{"formula": "Pt2CuAl", "sg": "P2/m", "case": "+1% uniaxial strain along [001]", "xc": "PBEsol", "electronic density of states near the Fermi level (within about 0.2 eV) [states/eV per atom]": 0.504, "mean magnitude of the group velocity on the Fermi surface [10⁵ m/s]": 5.008, "elastic strain energy [meV/atom]": 0.492, "tension-positive uniaxial stress [GPa]": 1.380}
{"formula": "Cu3BiSe4", "sg": "P-43m", "xc": "PBEsol+D3(BJ)", "electronic density of states near the Fermi level (within about 0.2 eV) [states/eV per atom]": 0.663}
{"formula": "CrFe2Ru", "sg": "I4/mmm, #139", "xc": "LDA", "electronic density of states near the Fermi level (within about 0.2 eV) [states/eV per atom]": 1.294, "mean magnitude of the group velocity on the Fermi surface [10⁵ m/s]": 3.163, "spin polarization P close to the Fermi level [%]": -15.74, "maximum site-projected spin moment [μ_B]": 0.367}
{"formula": "Cu3LaSb2", "sg": "P-3m1, #164", "xc": "HSE06", "electronic density of states near the Fermi level (within about 0.2 eV) [states/eV per atom]": 0.072}
{"formula": "Ag2Cu2Zn", "sg": "R-3m, #166", "case": "fixed Pt2Cu2Zn cell", "xc": "HSE06", "electronic density of states near the Fermi level (within about 0.2 eV) [states/eV per atom]": 0.233}
{"formula": "Ga2Sb2Se3Te3", "sg": "Imm2, #44", "case": "fixed Sc2Sb2Se3Te3 cell", "xc": "OFR2", "electronic density of states near the Fermi level (within about 0.2 eV) [states/eV per atom]": 0.451}
{"formula": "Ag5Ca4Sr", "sg": "P4/mmm, #123", "case": "under biaxial strain of -0.5% in the (001) plane", "xc": "r²SCAN", "electronic density of states near the Fermi level (within about 0.2 eV) [states/eV per atom]": 0.682, "elastic strain energy [meV/atom]": 0.322, "average in-plane stress (tensile positive) [GPa]": -0.386}
{"formula": "RuZn", "sg": "Pm-3m, #221", "xc": "r²SCAN", "electronic density of states near the Fermi level (within about 0.2 eV) [states/eV per atom]": 0.732, "mean magnitude of the group velocity on the Fermi surface [10⁵ m/s]": 5.352, "spin polarization P close to the Fermi level [%]": -53.27, "maximum site-projected spin moment [μ_B]": 1.146}